LAK on r²SCAN geometries predicts that a Ga atom (neighbours O at 1.84, 1.86, 1.87 and 1.95 Å; nearest metal Ga at 2.96 Å; 3.73 Å from the defect) at an O vacancy (charge +1; the missing O was bonded to 3 Ga; nearest metals Ga at 1.7 Å, Ga at 1.8 Å, Ga at 2.3 Å, Ga at 3.4 Å and Ga at 3.4 Å) in amorphous Ga-Zn oxide (Ga:Zn = 5:1) (remark: not checked against measurements; a learned potential made the glass; the isotropic part lacks core polarization; this form is never the stable one in HSE06) has an isotropic ⁶⁹Ga hyperfine coupling of 37.9 MHz, a principal ⁶⁹Ga hyperfine value (smallest in size) of 35.4 MHz, a principal ⁶⁹Ga hyperfine value (middle in size) of 35.9 MHz and a principal ⁶⁹Ga hyperfine value (largest in size) of 42.3 MHz.

HSE06 on r²SCAN geometries predicts that a Ga atom (neighbours O at 1.82, 1.83 and 1.86 Å; nearest metal Zn at 3.18 Å; 1.84 Å from the defect) at an O vacancy (charge +1; the missing O was bonded to 2 Ga and 1 Zn; nearest metals Ga at 1.8 Å, Ga at 2.0 Å, Zn at 2.5 Å, Zn at 3.1 Å and In at 3.3 Å) in amorphous InGaZnO$_4$ quenched at 270 K/ps (remark: not checked against measurements; a learned potential made the glass; this method's Ga and In couplings were 30 to 70% too small in two measured radicals; the isotropic part lacks core polarization; this form is never the stable one in HSE06) has an isotropic ⁶⁹Ga hyperfine coupling of 816 MHz, a principal ⁶⁹Ga hyperfine value (smallest in size) of 772 MHz, a principal ⁶⁹Ga hyperfine value (middle in size) of 773 MHz and a principal ⁶⁹Ga hyperfine value (largest in size) of 903 MHz.

LAK on r²SCAN geometries predicts that a Ga atom (neighbours O at 1.82, 1.88 and 1.88 Å; nearest metal Ga at 3.15 Å; 1.83 Å from the defect) with the most spin in its sphere at an O vacancy (charge +1; the missing O was bonded to 3 Ga; nearest metals Ga at 1.8 Å, Ga at 1.9 Å, Ga at 2.2 Å, Ga at 3.4 Å and Ga at 3.5 Å) in amorphous Ga$_2$O$_3$ (remark: not checked against measurements; a learned potential made the glass; the isotropic part lacks core polarization; this form is never the stable one in HSE06) has an isotropic ⁶⁹Ga hyperfine coupling of 2567 MHz, a principal ⁶⁹Ga hyperfine value (smallest in size) of 2487 MHz, a principal ⁶⁹Ga hyperfine value (middle in size) of 2488 MHz and a principal ⁶⁹Ga hyperfine value (largest in size) of 2727 MHz.

LAK on r²SCAN geometries predicts that a Ga atom (neighbours O at 1.84, 1.86, 1.88 and 1.97 Å; nearest metal Ga at 2.74 Å; 4.12 Å from the defect) at an O vacancy (charge +1; the missing O was bonded to 1 In and 2 Ga; nearest metals Ga at 1.8 Å, In at 2.0 Å, Ga at 2.5 Å, Ga at 3.4 Å and Ga at 3.5 Å) in indium gallium oxide (amorphous, 1 In per 5 Ga) (remark: not checked against measurements; a learned potential made the glass; the isotropic part lacks core polarization) has an isotropic ⁶⁹Ga hyperfine coupling of 159 MHz, a principal ⁶⁹Ga hyperfine value (smallest in size) of 155 MHz, a principal ⁶⁹Ga hyperfine value (middle in size) of 155 MHz and a principal ⁶⁹Ga hyperfine value (largest in size) of 168 MHz.

r2SCAN predicts that a Ga atom (neighbours O at 1.83, 1.86, 1.88 and 1.93 Å; nearest metal Zn at 2.79 Å; 3.61 Å from the defect) at interstitial H (charge 0; as H on metal; nearest metals Zn at 1.7 Å, Ga at 2.8 Å, Ga at 2.8 Å, Zn at 3.0 Å and Zn at 3.1 Å) in amorphous In-Ga-Zn oxide (In:Ga:Zn = 1:3:2) (remark: a learned potential made the glass; the structure isn't a minimum in HSE06; this method's Ga and In couplings were 30 to 70% too small in two measured radicals; the isotropic part lacks core polarization; this form is never the stable one in HSE06) has an isotropic ⁶⁹Ga hyperfine coupling of -30.7 MHz, a principal ⁶⁹Ga hyperfine value (smallest in size) of -28.9 MHz, a principal ⁶⁹Ga hyperfine value (middle in size) of -31.2 MHz and a principal ⁶⁹Ga hyperfine value (largest in size) of -32.2 MHz.

r2SCAN predicts that the metal with the most spin at an O vacancy (charge +1) in a-InGaZnO (In:Ga:Zn = 1:4:1) (remark: not checked against measurements; a learned potential made the glass; this method's Ga and In couplings were 30 to 70% too small in two measured radicals; the isotropic part lacks core polarization; such forms are almost never the stable ones; some sites may ionize in a larger cell) has an isotropic ⁶⁹Ga hyperfine coupling (mean over 23 sites where that is Ga) of 1863 MHz, an isotropic ⁶⁹Ga hyperfine coupling (lowest of 23 sites where that is Ga) of 929 MHz, an isotropic ⁶⁹Ga hyperfine coupling (highest of 23 sites where that is Ga) of 3405 MHz, a scatter (1σ) of the isotropic ⁶⁹Ga hyperfine coupling (over 23 sites where that is Ga) of 673 MHz, an isotropic ⁶⁹Ga hyperfine coupling (mean over the 19 sites where it's bonded to 3 O) of 1837 MHz and an isotropic ⁶⁹Ga hyperfine coupling (mean over the 4 sites where it's bonded to 4 O) of 1988 MHz.

r2SCAN gives a Ga atom (neighbours O at 1.79, 1.81 and 1.82 Å; nearest metal Zn at 2.89 Å; 1.99 Å from the defect) at an O vacancy (charge +1; the missing O was bonded to 2 In and 1 Ga; nearest metals In at 1.7 Å, Ga at 2.0 Å, In at 2.3 Å, In at 3.0 Å and In at 3.4 Å) in a-InGaZnO (In:Ga:Zn = 3:1:1) (remark: not checked against measurements; a learned potential made the glass; it may ionize in a larger cell; this method's Ga and In couplings were 30 to 70% too small in two measured radicals; the isotropic part lacks core polarization; this form is never the stable one in HSE06) an isotropic ⁶⁹Ga hyperfine coupling of 457 MHz, a principal ⁶⁹Ga hyperfine value (smallest in size) of 420 MHz, a principal ⁶⁹Ga hyperfine value (middle in size) of 423 MHz and a principal ⁶⁹Ga hyperfine value (largest in size) of 529 MHz.

LAK on r²SCAN geometries gives a Ga atom (neighbours O at 1.83, 1.83, 1.86 and 1.87 Å; nearest metal Zn at 3.12 Å; 4.72 Å from the defect) at an O vacancy (charge +1; the missing O was bonded to 2 Ga and 2 Zn; nearest metals Ga at 1.9 Å, Zn at 1.9 Å, Zn at 2.5 Å, Zn at 3.0 Å and Ga at 3.1 Å) in gallium zinc oxide (amorphous, 1 Ga per 1 Zn) (remark: not checked against measurements; a learned potential made the glass; the isotropic part lacks core polarization; this form is never the stable one in HSE06) an isotropic ⁶⁹Ga hyperfine coupling of 128 MHz, a principal ⁶⁹Ga hyperfine value (smallest in size) of 123 MHz, a principal ⁶⁹Ga hyperfine value (middle in size) of 123 MHz and a principal ⁶⁹Ga hyperfine value (largest in size) of 137 MHz.

r2SCAN predicts that a Ga atom (neighbours O at 1.89, 1.90 and 1.91 Å; nearest metal Zn at 3.02 Å; 1.78 Å from the defect) with the most spin in its sphere at an O vacancy (charge +1; the missing O was bonded to 3 In and 1 Ga; nearest metals Ga at 1.8 Å, In at 2.4 Å, In at 2.4 Å, In at 2.5 Å and Ga at 3.6 Å) in a-InGaZnO (In:Ga:Zn = 2:1:2) (remark: not checked against measurements; a learned potential made the glass; this method's Ga and In couplings were 30 to 70% too small in two measured radicals; the isotropic part lacks core polarization; this form is never the stable one in HSE06) has an isotropic ⁶⁹Ga hyperfine coupling of 2283 MHz, a principal ⁶⁹Ga hyperfine value (smallest in size) of 2212 MHz, a principal ⁶⁹Ga hyperfine value (middle in size) of 2214 MHz and a principal ⁶⁹Ga hyperfine value (largest in size) of 2422 MHz.

LAK on r²SCAN geometries gives a Ga atom (neighbours O at 1.87, 1.95 and 1.97 Å; H at 1.77 Å; nearest metal Zn at 2.71 Å; 1.63 Å from the defect) with the most spin in its sphere at an O vacancy holding one H (charge 0; as H on metal; the missing O was bonded to 1 Ga and 3 Zn; nearest metals Ga at 1.6 Å, Zn at 2.0 Å, Zn at 2.1 Å, Zn at 2.8 Å and Ga at 3.2 Å) in amorphous Ga-Zn oxide (Ga:Zn = 1:5) (remark: not checked against measurements; a learned potential made the glass; the isotropic part lacks core polarization; this form is never the stable one in HSE06) an isotropic ⁶⁹Ga hyperfine coupling of 1202 MHz, a principal ⁶⁹Ga hyperfine value (smallest in size) of 1142 MHz, a principal ⁶⁹Ga hyperfine value (middle in size) of 1151 MHz and a principal ⁶⁹Ga hyperfine value (largest in size) of 1313 MHz.

LAK on r²SCAN geometries gives a Ga atom (neighbours O at 1.86, 1.95, 2.04 and 2.20 Å; nearest metal In at 2.90 Å; 1.87 Å from the defect) with the most spin in its sphere at an O vacancy holding one H (charge 0; as H on metal; the missing O was bonded to 2 In and 1 Ga; nearest metals In at 1.8 Å, Ga at 1.9 Å, In at 2.4 Å, Ga at 3.2 Å and Ga at 3.3 Å) in indium gallium oxide (amorphous, 1 In per 2 Ga) (remark: not checked against measurements; a learned potential made the glass; it may ionize in a larger cell; the isotropic part lacks core polarization; this form is never the stable one in HSE06) an isotropic ⁶⁹Ga hyperfine coupling of 2797 MHz, a principal ⁶⁹Ga hyperfine value (smallest in size) of 2736 MHz, a principal ⁶⁹Ga hyperfine value (middle in size) of 2738 MHz and a principal ⁶⁹Ga hyperfine value (largest in size) of 2917 MHz.

HSE06 on r²SCAN geometries predicts that a Ga atom (neighbours O at 1.83, 1.85 and 1.86 Å; nearest metal Zn at 2.88 Å; 1.85 Å from the defect) with the most spin in its sphere at an O vacancy (charge +1; the missing O was bonded to 1 In, 1 Ga and 2 Zn; nearest metals Ga at 1.9 Å, Zn at 2.0 Å, Zn at 2.3 Å, In at 2.8 Å and Ga at 3.5 Å) in a-InGaZnO (In:Ga:Zn = 1:3:6) (remark: not checked against measurements; a learned potential made the glass; this method's Ga and In couplings were 30 to 70% too small in two measured radicals; the isotropic part lacks core polarization; this form is never the stable one in HSE06) has an isotropic ⁶⁹Ga hyperfine coupling of 1014 MHz, a principal ⁶⁹Ga hyperfine value (smallest in size) of 956 MHz, a principal ⁶⁹Ga hyperfine value (middle in size) of 960 MHz and a principal ⁶⁹Ga hyperfine value (largest in size) of 1124 MHz.

LAK on r²SCAN geometries predicts that a Ga atom (neighbours O at 1.78, 1.82, 1.89 and 2.00 Å; nearest metal Ga at 2.75 Å; 2.42 Å from the defect) at an O vacancy (charge +1; the missing O was bonded to 2 Ga and 1 Zn; nearest metals Ga at 1.5 Å, Zn at 2.3 Å, Ga at 2.4 Å, Ga at 3.0 Å and Ga at 3.1 Å) in amorphous Ga-Zn oxide (Ga:Zn = 2:1) (remark: not checked against measurements; a learned potential made the glass; the isotropic part lacks core polarization; this form is never the stable one in HSE06) has an isotropic ⁶⁹Ga hyperfine coupling of 1.9 MHz, a principal ⁶⁹Ga hyperfine value (smallest in size) of -9.4 MHz, a principal ⁶⁹Ga hyperfine value (middle in size) of -9.6 MHz and a principal ⁶⁹Ga hyperfine value (largest in size) of 24.8 MHz.

LAK on r²SCAN geometries gives a Ga atom (neighbours O at 1.84, 1.85 and 1.89 Å; nearest metal Zn at 2.61 Å; 1.78 Å from the defect) with the most spin in its sphere at an O vacancy (charge +1; the missing O was bonded to 1 Ga and 2 Zn; nearest metals Zn at 1.6 Å, Ga at 1.8 Å, Zn at 2.4 Å, Ga at 3.2 Å and Zn at 3.4 Å) in gallium zinc oxide (amorphous, 1 Ga per 2 Zn) (remark: not checked against measurements; a learned potential made the glass; the isotropic part lacks core polarization; this form is never the stable one in HSE06) an isotropic ⁶⁹Ga hyperfine coupling of 1376 MHz, a principal ⁶⁹Ga hyperfine value (smallest in size) of 1306 MHz, a principal ⁶⁹Ga hyperfine value (middle in size) of 1311 MHz and a principal ⁶⁹Ga hyperfine value (largest in size) of 1510 MHz.

r2SCAN predicts that a Ga atom (neighbours O at 1.85, 1.86 and 1.87 Å; nearest metal In at 3.02 Å; 1.77 Å from the defect) with the most spin in its sphere at an O vacancy holding one H (charge 0; as H on metal; the missing O was bonded to 3 Ga; nearest metals Ga at 1.8 Å, In at 2.0 Å, Ga at 2.7 Å, Ga at 3.3 Å and Ga at 3.4 Å) in indium gallium oxide (amorphous, 1 In per 1 Ga) (remark: not checked against measurements; a learned potential made the glass; this method's Ga and In couplings were 30 to 70% too small in two measured radicals; the isotropic part lacks core polarization; this form is never the stable one in HSE06) has an isotropic ⁶⁹Ga hyperfine coupling of 1492 MHz, a principal ⁶⁹Ga hyperfine value (smallest in size) of 1424 MHz, a principal ⁶⁹Ga hyperfine value (middle in size) of 1426 MHz and a principal ⁶⁹Ga hyperfine value (largest in size) of 1625 MHz.

LAK on r²SCAN geometries gives a Ga atom (neighbours O at 1.83, 1.85 and 1.86 Å; nearest metal Ga at 3.10 Å; 1.73 Å from the defect) with the most spin in its sphere at an O vacancy (charge +1; the missing O was bonded to 2 In and 1 Ga; nearest metals Ga at 1.7 Å, In at 2.1 Å, In at 2.4 Å, Ga at 3.4 Å and Zn at 3.5 Å) in a-InGaZnO (In:Ga:Zn = 3:1:2) (remark: not checked against measurements; a learned potential made the glass; the isotropic part lacks core polarization; this form is never the stable one in HSE06) an isotropic ⁶⁹Ga hyperfine coupling of 1802 MHz, a principal ⁶⁹Ga hyperfine value (smallest in size) of 1736 MHz, a principal ⁶⁹Ga hyperfine value (middle in size) of 1739 MHz and a principal ⁶⁹Ga hyperfine value (largest in size) of 1932 MHz.

LAK on r²SCAN geometries predicts that a Ga atom (neighbours O at 1.82, 1.88 and 1.92 Å; nearest metal Zn at 3.17 Å; 1.9 Å from the defect) with the most spin in its sphere at an O vacancy (charge +1; the missing O was bonded to 1 In, 1 Ga and 1 Zn; nearest metals Ga at 1.9 Å, Zn at 2.3 Å, In at 2.5 Å, Ga at 3.2 Å and Zn at 3.2 Å) in a-InGaZnO (In:Ga:Zn = 1:2:1) (remark: not checked against measurements; a learned potential made the glass; the isotropic part lacks core polarization; this form is never the stable one in HSE06) has an isotropic ⁶⁹Ga hyperfine coupling of 2091 MHz, a principal ⁶⁹Ga hyperfine value (smallest in size) of 2031 MHz, a principal ⁶⁹Ga hyperfine value (middle in size) of 2031 MHz and a principal ⁶⁹Ga hyperfine value (largest in size) of 2210 MHz.